- the reactant complex of the gas-phase ligand exchange Si(CH3)2(OCH3)2 + Al(CH3)3 → Si(CH3)3(OCH3) + Al(CH3O)(CH3)2, singlet: ωB97M-V//ωB97X-D3(BJ) (remark: not checked against measurements) relative enthalpy at 298 K (vs. separated reactants) -83.7 kJ/mol
- surface reaction Co(CH2CHCH2)(CO)3* → Co(CH2CHCH)(CO)3* + H* on silicon-terminated CoSi2(111) precovered with 6.1 CH2CHCH2/nm², 1.49 nm² surface supercell: RPBE//rev-vdW-DF2 (remark: the surface itself rearranges; the reactant is unbound in this method, so this means little) activation barrier relative to the adsorbed reactant 3.31 eV
- extra Ag atom in porous organosilicate glass (SiCOH) with two methyl groups to three Si, net charge +1, mean of per-cell minimum-energy sites: r2SCAN (remark: the glass is a bond-switching model) Bader effective charge of Ag, positive for electron loss 0.73 e, total spin moment of the cell 0.0 Bohr magnetons
- initially bare monoclinic HfO2(-111), after adsorbing 5.3 HBr per nm², 1.31 nm² cell: r2SCAN+rVV10 (remark: a rebuilt layer, which a real surface needn't reach) mean QTAIM (Bader) atomic charge in the starting surface, surface O subsequently bonded to 2 added H -1.25 e, mean QTAIM (Bader) atomic charge of surface O in the modified surface, 2 added H attached -1.24 e
- GaInAs2, Ga PKA, ZB with CuAu ordering, 4 As nearest neighbours, 144-atom cell, 0 K, PKA direction [0.32 -1 -0.62], 23° off the nearest-neighbour bond, straight-line miss distance 1.0 Å at the As atom 2.3 Å ahead: r2SCAN molecular dynamics highest kinetic energy reached by any atom except the primary knock-on atom after a recoil of 20.6 eV 9.4 eV, highest kinetic energy reached by any atom except the primary knock-on atom after a recoil of 22.6 eV 10.2 eV, highest kinetic energy reached by any atom except the primary knock-on atom after a recoil of 24.8 eV 11.0 eV
- WSi2 (I4/mmm), free-standing 1.14 nm thick (110) film, 5 atomic layers, with 5.6 N atoms/nm² adsorbed in an ordered layer on the top face: PBEsol on rescaled r2SCAN geometries density of states at the Fermi energy per conductor atom 0.541 states/(eV atom)
- NO on EtCp-precovered Ir(111) (1.9 EtCp/nm²), 1.61 nm² surface supercell: RPBE//rev-vdW-DF2 (remark: the same calculation in rev-vdW-DF2 missed its lab check on clean surfaces; the layer rearranges into a lower form than its reference) adsorption energy ΔE_ads (exothermic negative) -1.51 eV
- amorphous Ga-Zn mixed oxide with a molar Ga-to-Zn ratio of 1:2, O atom (bonded to 4 Zn; 3.05 Å from the defect) at an O vacancy (charge 0; the missing O was bonded to 4 Zn; nearest metals Zn at 1.4 Å, Zn at 1.4 Å, Zn at 1.7 Å, Zn at 3.1 Å and Zn at 3.4 Å): LAK on r2SCAN geometries (remark: such values missed their lab check; a learned potential made the glass) NQCC C_Q for ¹⁷O 1.39 MHz
- NH2O⁻ attack on a SiH3-GeH3 cluster representing SiGe with Si–Ge bond rupture in aqueous medium, 1 M etchant, 3 more waters treated explicitly, associative channel: ωB97M-V/SMD//B3LYP-D4 (remark: this method missed its lab check; ωB97M-V's barriers for Ge and SiGe are far above those from measured etch rates) gas-phase electronic term ΔE‡_gas of the Gibbs energy of activation at 25 °C -22.4 kJ/mol, implicit solvation term in ΔG‡ (25 °C) 32.2 kJ/mol, ZPE part of the Gibbs barrier (25 °C) -9.0 kJ/mol, thermal correction to ΔH‡ at 25 °C (ZPE not included) 3.2 kJ/mol, entropy term (-TΔS) of the free energy barrier at 25 °C 40.4 kJ/mol
- amorphous multicomponent oxide with In, Ga and Zn cations in a mole ratio of 5:1:3, O atom (bonded to 1 In and 3 Zn at 1.96 to 2.11 Å), defect-free, melt-quenched sample 6: LAK on r2SCAN geometries (remark: such values missed their lab check; a learned potential made the glass) NQCC C_Q for ¹⁷O 2.35 MHz
- amorphous multicomponent oxide with In, Ga and Zn cations in a mole ratio of 1:3:2, O atom (bonded to 1 In, 1 Ga and 2 Zn; 3.84 Å from the defect) at interstitial H (charge -1; as H on metal; nearest metals Zn at 1.8 Å, In at 2.0 Å, Zn at 2.6 Å, Ga at 2.8 Å and Ga at 2.9 Å): LAK on r2SCAN geometries (remark: such values missed their lab check; a learned potential made the glass; usually not the lowest form at this charge) NQCC C_Q for ¹⁷O 3.43 MHz
- isolated Pt atom adsorbed on the basal plane of single-layer 1T-PtSe2: r2SCAN+rVV10 (remark: this method missed its lab check on metal adatoms) E_ads (vs. isolated atom, negative = bound) -3.126 eV